hexagonal Co4TbB in P6/mmm, no. 191 / r²SCAN / bulk modulus 168 GPa